Pt5GeP (space group #123) / r2SCAN meta-GGA / density of states at the Fermi level with spin-orbit coupling 0.42 per eV per atom
intermetallic Ca4PtAgAu2 (space group #166) / r2SCAN meta-GGA / density of states at the Fermi level with spin-orbit coupling 0.65 per eV per atom
La2Pt3CuGe4 (space group P-4m2) / r2SCAN meta-GGA / density of states at the Fermi level with spin-orbit coupling 0.45 per eV per atom
intermetallic Pd2PtCu (space group #65) / r2SCAN meta-GGA / density of states at the Fermi level with spin-orbit coupling 0.93 per eV per atom
scandium platinum gallium germanide (Sc2Pt4GaGe) (space group #38) / r2SCAN meta-GGA / density of states at the Fermi level with spin-orbit coupling 0.28 per eV per atom
intermetallic Ni4PdPt3 (space group #123) / r2SCAN meta-GGA / density of states at the Fermi level with spin-orbit coupling 0.87 per eV per atom
intermetallic HfPt5Al (space group #123) / r2SCAN meta-GGA / density of states at the Fermi level with spin-orbit coupling 0.33 per eV per atom / E_coh (SOC) 6.04 eV/atom
Tl5NpS4 (space group C2/m) / r2SCAN+rVV10 / density of states at the Fermi level with spin-orbit coupling 0.23 per eV per atom
lithium bismuth oxide (Li6Bi2O7) (space group #14) / r2SCAN meta-GGA / density of states at the Fermi level with spin-orbit coupling 0.02 per eV per atom
FeTaSe4 (space group P2/m) / r2SCAN+rVV10 / density of states at the Fermi level with spin-orbit coupling 0.22 per eV per atom
intermetallic Ta3W2Mo (space group #65) / r2SCAN meta-GGA / density of states at the Fermi level with spin-orbit coupling 0.74 per eV per atom
intermetallic TaNb14In (space group #123) / r2SCAN meta-GGA / density of states at the Fermi level with spin-orbit coupling 1.12 per eV per atom